compound  system  theory  remark  result
amorphous SiO2  reaction Si-O + HCl → Si-Cl + H-O of one molecule with one Si-O bond, at one 1.62 Å bond picked as typical, with the attacked Si bonded to 4 O, and the leaving O to 2 Si at an angle of 140° to the bond  PBE0-D3(BJ) on r2SCAN+rVV10 geometries  barely checked against measurements; a learned potential made the glass; probably about 0.2 eV too low, to judge by coupled cluster on molecules; the attacked bond doesn't fully break  barrier height ΔE‡ relative to the infinitely separated molecule and glass 1.56 eV; ETS − E(lowest state of the molecule beside the bond) 2.00 eV
bare Ru(0001)  reaction Hf(NMe2)4 → Hf(NMe2)3* + NMe2* (Hf(NMe2)4 = tetrakis(dimethylamido)hafnium) at a full inhibitor layer of ethanol (bound by EtOH → C2H5O* + ½ H2; 5.7 per nm²), 1.57 nm² cell  optB88-vdW//r2SCAN+rVV10  not checked against measurements; from a constrained structure, not a true saddle; the inhibitors move aside, over an unknown barrier  transition-state energy relative to the separated reactants 2.09 eV; reaction barrier from the adsorbed state 2.91 eV; shift of the transition-state energy by the inhibitor, inhibited less uninhibited surface, each at its best site 4.65 eV
amorphous HfO₂ with 6.7×10¹⁴ OH/cm²  reaction [C4H9S]* + HfI4 → I* + [C4H9S]HfI3 at a full inhibitor layer of butanethiol (bound by BuSH + OH* → C4H9S* + H2O; 3.3 per nm²), less one molecule per cell,, supercell area of 1.19 nm²  r2SCAN+rVV10  not checked against measurements; from a constrained structure, not a true saddle; one patch of a glass that a learned potential made  transition-state energy relative to the separated reactants -1.46 eV; reaction barrier from the adsorbed state 0.13 eV
clean (110) surface of tungsten  reaction HfCl4 → HfCl3* + Cl* at a full inhibitor layer of bis(dimethylamino)dimethylsilane (bound by SiMe2(NMe2)2 → SiC4H12N* + C2H6N*; 1.3 per nm²), supercell area of 1.48 nm²  r2SCAN+rVV10  not checked against measurements; the inhibitors move aside, over an unknown barrier; the top may be a constrained point on the way into the layer  transition-state energy relative to the separated reactants -0.29 eV; shift of the transition-state energy by the inhibitor, inhibited less uninhibited surface, each at its best site 2.73 eV